DFT results

At the PBEsol level, Mg2CuSn (F-43m) (on the lattice of Li2CuSn) (remark: without LO-TO splitting) shows a highest-frequency Γ mode without LO–TO splitting of 349 cm^-1.
According to r²SCAN+rVV10, SnSeS₄ (P2/m, #10) (at 8 GPa) (remark: without LO-TO splitting) has a highest-frequency Γ mode without LO–TO splitting of 367 cm^-1.
According to HSE06, VWC₂ (P31m, #157) (remark: without LO-TO splitting) has a highest-frequency Γ mode without LO–TO splitting of 803 cm^-1.
At the PBEsol level, PbSi₇ (R3, #146) (remark: without LO-TO splitting) shows a highest-frequency Γ mode without LO–TO splitting of 471 cm^-1.
At the PBEsol level, AuCu₃N (Pm3̄m, #221) (remark: without LO-TO splitting) shows a highest-frequency Γ mode without LO–TO splitting of 557 cm^-1.
At the r2SCAN level, Sb₃GaS₄Te₂ (Cm, #8) (remark: without LO-TO splitting) shows a highest-frequency Γ mode without LO–TO splitting of 359 cm^-1.
According to PET-MAD-S 1.6 (machine-learned potential), HfW₂Si₂C₅ (P3m1, #156) (fixed W₂TiSi₂C₅ cell) (remark: without LO-TO splitting) has a highest-frequency Γ mode without LO–TO splitting of 877 cm^-1.
According to PET-MAD-S 1.6 (machine-learned potential), Al₆ZnY₂ (C2/m, #12) (remark: without LO-TO splitting) has a highest-frequency Γ mode without LO–TO splitting of 349 cm^-1.
At the PET-OMat-S (machine-learned potential) level, InGaAlAs3 (P3m1) (remark: without LO-TO splitting) shows a highest-frequency Γ mode without LO–TO splitting of 345 cm^-1.
At the r2SCAN level, Al₂GaScN₄ (P4̄2m, #111) (remark: without LO-TO splitting) shows a highest-frequency Γ mode without LO–TO splitting of 718 cm^-1.
According to MACE-MPA-0 (machine-learned potential), AuNb₄C₂S (P6̄m2, #187) (remark: without LO-TO splitting) has a highest-frequency Γ mode without LO–TO splitting of 479 cm^-1.
According to MACE-MPA-0 (machine-learned potential), In₄AsP₂Te (Cmmm, #65) (remark: without LO-TO splitting) has a highest-frequency Γ mode without LO–TO splitting of 190 cm^-1.
According to PBEsol, beta-Ga₂Se₃ (remark: without LO-TO splitting) has a highest-frequency Γ mode without LO–TO splitting of 282 cm^-1.
According to r2SCAN, Mg₈SeSTe₆ (Pm, #6) (under uniaxial strain of +2% in the [010] direction, other dimensions fixed) (remark: without LO-TO splitting) has a highest-frequency Γ mode without LO–TO splitting of 303 cm^-1.
At the r2SCAN level, V₅Si (R3̄m, #166) (fixed Ti₅Si cell) (remark: doubtful: a control may not isolate what it is meant to, or may not be quite as described; without LO-TO splitting) shows a highest-frequency Γ mode without LO–TO splitting of 372 cm^-1.
At the PET-MAD-S 1.6 (machine-learned potential) level, Cd₆S₅Se (C2/m, #12) (remark: without LO-TO splitting) shows a highest-frequency Γ mode without LO–TO splitting of 277 cm^-1.